DFT (r2SCAN) run on calcium copper oxide (Ca5Cu6O12) (P2/c), (001) surface, O-terminated, with Ca beneath, from the bulk band edges finished: ionisation energy = 4.66 eV
r2SCAN+rVV10 with HSE06 band edges run on magnesium cadmium selenide (Mg2CdSe3) (Cc), antisite magnesium on the cadmium sublattice (MgCd), under the most favorable growth conditions for the defect finished: midgap formation energy = 0.03 eV
hybrid DFT (HSE06) run on Al1.5Co0.5O3 (R-3c), substitutionally disordered alloy finished: computed energy gap including spin-orbit interaction = 4.27 eV
DFT (r2SCAN) run on nickel indium sulfide (NiIn2S4) (Imma), (110) surface, terminated by a half layer of In, with S beneath, from the bulk band edges finished: EA = 4.16 eV
DFT (r2SCAN) run on strontium ruthenium oxide (Sr4Ru3O10) (Cmce), (100) surface, O-terminated, with Sr beneath finished: directionally averaged tensile surface stress = 1.7 N/m
r2SCAN with HSE06 band edges run on rhombohedral double perovskite Ba2BiSbO6, tin atom occupying a bismuth lattice site (SnBi) finished: (+/-) charge transition level above the VBM = 2.24 eV, (+/-) charge transition level below the CBM = 0.63 eV
DFT (r2SCAN) run on mawsonite (Cu6Fe2SnS8), (100) surface, CuSnS2-terminated, with Cu2S2 beneath finished: workfunction = 5.40 eV
hybrid DFT (HSE06) run on Ca0.625Sr0.375SnO3 (Pnma), substitutionally disordered alloy finished: computed energy gap including spin-orbit interaction = 3.90 eV, computed minimum vertical gap between the valence and conduction bands = 4.12 eV, computed bandgap bowing coefficient b = 0.17 eV
r2SCAN with HSE06 band edges run on calcium tantalum oxide (Ca4Ta2O9) (P2_1/c), lithium atom occupying a calcium lattice site (LiCa), lattice site 4e (0.38, 0.02, 0.07), growth environment where the defect forms most readily (remark: further charges may be stable) finished: midgap formation energy = -0.01 eV
r2SCAN+rVV10 run on C15H15Cl5Cu5N3S3 (Cm), (010) surface, ending in H over H, CN, C2H2 and Cl finished: computed forbidden gap width at the crystal surface = 1.20 eV
hybrid DFT (HSE06) run on monoclinic HfO2, silicon–vacancy complex (SiHf–VO) finished: total magnetic moment in charge state +2 = 0 Bohr magnetons, total magnetic moment in charge state 0 = 0 Bohr magnetons, total magnetic moment in charge state -1 = 1 Bohr magnetons, total magnetic moment in charge state -2 = 0 Bohr magnetons
DFT (r2SCAN) run on (10-10)-oriented intermetallic Nb2Mn3Ni surface (P6_3/mmc), Mn-terminated, with 2 Nb beneath finished: on-site magnetic moment μ of the outermost Mn atoms = 3.98 Bohr magnetons, on-site magnetic moment μ of the outermost Ni atoms = 0.74 Bohr magnetons
r2SCAN with HSE06 band edges run on InGa7O12 (P-1), Ga vacancy, site 2i at 0.16 0.67 0.05, in the growth that favours it most finished: E_f(q = -3, E_F = E_VBM) = 11.80 eV
DFT (r2SCAN) run on intermetallic Cu3Sn (Cmcm), neutral vacancy on the copper sublattice (VCu), Wyckoff site 8g, x = 0.25, y = 0.86, z = 0.25, copper-rich environment finished: E_f = 0.29 eV
DFT (r2SCAN) run on ordered CuGa0.5Al0.5O2 (P-3m1), self-localized hole (remark: no self-trapped carrier was found) finished: polaron self-trapping energy = 0.00 eV
hybrid DFT (HSE06) run on gallium nitride (GaN), indium–vacancy complex (InGa–VGa) (remark: In_Ga–v_Ga can rearrange into a lower defect; shallow levels aren't counted) finished: lowest stable charge state = -3 e